- clean (100) surface of TiN, reaction aniline → C6H6N* + H* (by C-H scission, with the H going to the surface's N), 1.16 nm² surface unit cell: RPBE//r²SCAN+rVV10 (remark: not checked against measurements) reaction energy with the products still adsorbed, referenced to the separated reactants 1.28 eV
- *CH3CH(CH3)OH → *CH3C(CH3)OH + *H over Mo(110): r²SCAN+rVV10//rev-vdW-DF2 (remark: not checked against measurements) reaction energy E_rxn, non-interacting separate adsorbates -0.26 eV
- bare Ru(0001), reaction [C4H9S]* + AlCl3 → Cl* + [C4H9S]AlCl2 at a full inhibitor layer of butanethiol (bound by BuSH → C4H9S* + ½ H2; 5.7 per nm²), 1.57 nm² cell: optB88-vdW//r²SCAN+rVV10 (remark: not checked against measurements; the separated products may be too high) E(separated products) − E(separated reactants) 1.44 eV
- pristine α-Al2O3(0001), etch step *OH + *OH → *O + H2O(g) (H2O forming from OH and a neighbouring OH; once the site has reacted with 2 HBr), 1.37 nm² supercell: RPBE//r²SCAN+rVV10 (remark: not checked against measurements; the initial surface may have a lower form; the product is barely a minimum) reaction energy (to the adsorbed products, before desorption) 1.09 eV
- reaction Al(CH3CH(CH2)CH3)3* + Ti(N(CH3)2)2Cl2* → Al(CH3CH(CH2)CH3)3Cl* + Ti(N(CH3)2)2Cl* on Al-terminated Al3Ti(110): RPBE//rev-vdW-DF2 (remark: this method puts whole depositions too far uphill) reaction energy E_rxn, non-interacting separate adsorbates -0.46 eV
- amorphous SiO2 surface bearing 4.1 OH groups per nm², reaction [C4H10O3P]* + Mo(cht)(CO)3 → [C4H10O3P]Mo(cht)(CO)2* + CO (Mo(cht)(CO)3 = tricarbonyl(cycloheptatriene)molybdenum) at a full inhibitor layer of butylphosphonic acid (bound by BuPO3H2 + OH* → PC4H10O3* + H2O; 3.4 per nm²), 1.45 nm² surface unit cell: optB88-vdW//r²SCAN+rVV10 (remark: not checked against measurements; one patch of a glass that a learned potential made; the separated products may be too high; the slab has a lower form) E(separated products) − E(separated reactants) 1.05 eV
- the reaction TaH(CH3)3Cl* → Ta(CH3)3Cl* + H* on Al-terminated Al3Ta(110): rev-vdW-DF2 (remark: this method puts whole depositions too far uphill) reaction energy E_rxn, non-interacting separate adsorbates 0.20 eV
- CH3C(CH2)NH2(a) → CH3C(CH)NH2(a) + H(a) on the Si-terminated (111) face of CoSi2: RPBE//rev-vdW-DF2 (remark: not checked against measurements) reaction energy E_rxn, non-interacting separate adsorbates 0.04 eV
- elementary step RhH(CO)3* + * → RhH(CO)2* + CO* on Rh(111): RPBE//rev-vdW-DF2 (remark: this method puts whole depositions too far uphill) reaction energy E_rxn, non-interacting separate adsorbates -0.19 eV
- surface reaction MoO(NH3)Cl4(ads) → MoO(NH2)Cl4(ads) + H(ads) on the Mo/N-terminated (001) plane of β-Mo2N: r²SCAN+rVV10//rev-vdW-DF2 (remark: this method puts whole depositions too far uphill; may include the slab's own magnetism) reaction energy E_rxn, non-interacting separate adsorbates -0.23 eV
- reaction O2* → 2 O* on Ir(111) precovered with 1.9 (MeCp) per nm², 1.61 nm² surface supercell: optB88-vdW//rev-vdW-DF2 (remark: not checked against measurements) reaction energy E_rxn, non-interacting separate adsorbates -2.26 eV
- surface reaction SiHCl2(a) → SiHCl(a) + Cl(a) on the Si termination of hexagonal MoSi2(10-11): RPBE//rev-vdW-DF2 (remark: not checked against measurements) reaction energy E_rxn, non-interacting separate adsorbates -0.58 eV
- clean (111) facet of Cu, reaction SiPh(OMe)3 → SiPh(OMe)2* + OMe* (SiPh(OMe)3 = trimethoxy(phenyl)silane), 1.48 nm² surface unit cell: RPBE//r²SCAN+rVV10 (remark: not checked against measurements) reaction energy with the products still adsorbed, referenced to the separated reactants 2.48 eV
- *SiCH3 → *CH3 + *Si over Co(0001): rev-vdW-DF2 (remark: not checked against measurements) reaction energy E_rxn, non-interacting separate adsorbates 0.53 eV
- the reaction Rh(CH2CHCH2)2(CH2CCH2)* → Rh(CH2CHCH2)2* + CH2CCH2* on Si-terminated MnP-type RhSi(011) (axes b < a < c): RPBE//rev-vdW-DF2 (remark: this method puts whole depositions too far uphill) reaction energy E_rxn, non-interacting separate adsorbates -0.71 eV
- reaction AlH(CH3)2F* + IrF5* → Ir(CH3)F5* + AlH(CH3)F* on the Al/Ir-terminated IrAl(110) surface: rev-vdW-DF2 (remark: this method puts whole depositions too far uphill; a bond is so stretched that an adsorbate may be little more than its pieces) reaction energy E_rxn, non-interacting separate adsorbates 0.94 eV
- clean (110) facet of W, reaction MoCl5 → MoCl4* + Cl* at a full inhibitor layer of C6H6 (bound by C6H6 → C6H5* + ½ H2; 2.7 per nm²), 1.48 nm² surface unit cell: optB88-vdW//r²SCAN+rVV10 (remark: not checked against measurements; the inhibitors move aside, over an unknown barrier) reaction energy with the products still adsorbed, referenced to the separated reactants -1.93 eV
- CH3CCH3(a) → CH3CCH2(a) + H(a) on the Si-terminated (111) face of NiSi2: r²SCAN+rVV10//rev-vdW-DF2 (remark: not checked against measurements) reaction energy E_rxn, non-interacting separate adsorbates -0.38 eV
- otherwise H-covered Si(001)-2×1, reaction SnCl2(g) → SnCl2* (addition to dangling bonds; the Sn atom bridges the two sites) at the two atoms of one dimer (bare Ge and bare Ge), 2.36 nm² cell: HSE06-D3(BJ)//r²SCAN+rVV10 (remark: not checked against measurements) product energy relative to the isolated reactants -1.42 eV
- porous OSG (SiCOH) network of composition Si27C18O45H54 with three Si atoms for every two methyl groups, reaction Si-O + HBr → Si-Br + H-O of one molecule with one Si-O bond, scission of a representative 1.62 Å bond, with 3 O and 1 C around the attacked silicon and 2 Si subtending 141° at the leaving oxygen: rev-vdW-DF2 on r²SCAN+rVV10 geometries (remark: the same calculation in r2SCAN+rVV10 missed its lab check on reaction energies; the glass is a bond-switching model) reaction energy relative to the gas-phase molecule and the pristine glass (negative = exothermic) 0.40 eV
- amorphous HfO2 surface bearing 6.7 OH groups per nm², reaction ethanedithiol → C2H5S2* + H* (by S-H scission; ethanedithiol = 1,2-ethanedithiol), 1.19 nm² surface unit cell: ωB97M-V//r²SCAN+rVV10 (remark: not checked against measurements; one patch of a glass that a learned potential made) reaction energy with the products still adsorbed, referenced to the separated reactants -0.81 eV